## vacancy on the Si site near the SiO2-on-4H-SiC(11-20) interface, 4H-SiC side of interface 1, 0.7 Å deep, C_3O_1 site
HSE results
remark: one site in one model; a metastable level; the defect moves or rebonds away from this site; includes a wider rearrangement of the stack; its rebonding leaves an atom further out short of a bond; this method missed its lab check; includes rebonding
E_opt(-1 → 0) above EV of 4H-SiC: 2.17 eV
reorganization energy in the final charge state, q = -1 → 0: 0.64 eV
mass-weighted displacement ΔQ between charge states 0 and -1: 12.3 amu^½ Å

## interstitial C near the interface of Al2O3 on 4H-SiC(0001), 0.7 Å into the amorphous Al2O3 from interface 1, the Si face, (0001), of 4H-SiC against Al2O3, bonded to 1 C + 3 Si at charge +2, bonded to 4 Si at charge -2
HSE results
remark: one site in one model; a metastable level; includes a wider rearrangement of the stack; the defect moves or rebonds away from this site; not converged with the cell's size; this method missed its lab check; includes rebonding
E_opt(0 → -1) above EV of 4H-SiC: 3.42 eV
reorganization energy in the final charge state, q = 0 → -1: 1.33 eV
mass-weighted displacement ΔQ between charge states 0 and -1: 19.4 amu^½ Å